r2SCAN predicts that La2Ir2Zn (C2/c, no. 15) has a permittivity at 633 nm (ε1) of 2.9 and a permittivity at 633 nm (ε2) of 20.
r2SCAN predicts that Y2AuIn8 (P4/mmm, no. 123) has a permittivity at 633 nm (ε1) of -16 and a permittivity at 633 nm (ε2) of 27.
r²SCAN+U predicts that Sr2FeO4 (I4/mmm, no. 139) has a permittivity at 633 nm (ε1) of 5.1 and a permittivity at 633 nm (ε2) of 1.3.
r2SCAN predicts that Rh3Se8 (R-3, no. 148) has a permittivity at 633 nm (ε1) of 15 and a permittivity at 633 nm (ε2) of 17.